[r²SCAN+rVV10] NiTiGe2 (0 1 0) in No. 31, film thickness 11.5 Å (remark: doubtful: it includes the strain energy of another functional's geometry): specific surface energy = 1.39 J/m^2
[PET-OMat-S+D3(BJ) (machine-learned potential)] cubic TiS2 (0 0 1), film thickness 9.6 Å: specific surface energy = 0.69 J/m^2
[revPBE] Ag in R-3m, (0001) surface, 14.0 Å film (remark: doubtful: it includes the strain energy of another functional's geometry): specific surface energy = 0.59 J/m^2; vs measured: Ag (Fm-3m): mean surface energy = 1.14 J/m² (crystal-vapor)
[LAK] ordered Ga1.5Al1.5As1.5Sb0.5Bi (0 1 0) in No. 8, film thickness 12.8 Å (remark: doubtful: it includes the strain energy of another functional's geometry): specific surface energy = 0.45 J/m^2